First-principles data

- BiAs₃Te₃ (Cm): PET-OMat-S+D3(BJ) (machine-learned potential) energy of mixing from Bi4Te3 and As4Te3 in the R-3m structure 24.74 meV/atom
- Bi₅As₃Te₆ (Pm): PBEsol energy of mixing from Bi4Te3 and As4Te3 in the R-3m structure 41.30 meV/atom